[r2SCAN+D3(BJ)] LiYTe2 [R3m] (remark: without LO-TO splitting): ω_max(Γ) = 289 cm^-1
[DFT (PBEsol)] Be2SnSiAs4 [I-4], +0.8% biaxial strain in the (110) plane: V/N = 20.5 A^3/atom
[HSE06 hybrid DFT] rhombohedral Bi2InS4Tl [R-3m, rhombohedral], 1/1 SL: conduction-band effective mass = 0.17 m₀
[HSE06 hybrid DFT] tetragonal ordered Ge0.25Si0.75 [P-4m2, tetragonal], pressure: 2 GPa: calculated direct band gap = 1.215 eV
[DFT (PBEsol)] GaAlS2Se [Cm], -0.5% biaxial strain in the (100) plane: ε_s = 9.5
[sX-LDA] trigonal ordered TaSe0.75S1.25 [P3m1, trigonal]: calculated band gap E_g = 0.00 eV
[DFT (PBEsol)] tetragonal InLaMg2Si [I4mm, tetragonal]: product of resistivity and electron mean free path in the ab plane = 20.91 10⁻¹⁶ Ω m², out-of-plane (c-axis) ρλ product = 10.99 10⁻¹⁶ Ω m², Poisson's ratio ν_H in the Hill approximation = 0.289, isotropic aggregate V_P = 4.578 km s⁻¹, polycrystalline shear wave velocity = 2.496 km s⁻¹, Debye characteristic temperature from elastic data = 289.9 K
[DFT-LDA] orthorhombic B2LaRu2 [Fddd, orthorhombic]: V/N = 14.5 A^3/atom